Calculated properties

Within PET-OMat-S+D3(BJ) (machine-learned potential), triclinic Zn4HgSeTe4 in P1, No. 1 is found to have a transverse elastic wave velocity in the polycrystal of 1.824 km/s and a Debye temperature derived from elastic moduli of 199.4 K.
Within SevenNet-0 (machine-learned potential), monoclinic Ta2CrMo2Fe in C2/m, No. 12 is found to have a transverse elastic wave velocity in the polycrystal of 1.960 km/s and a Debye temperature derived from elastic moduli of 266.4 K.